Calculated properties

formula  space group  method  E_surf [J/m2]
cubic double perovskite BYNO(311) surface  -  DFT (r2SCAN)  1.3
Mn2Fe7Si3(01-11) surface  P-3m1, no. 164  DFT (r2SCAN)  2.3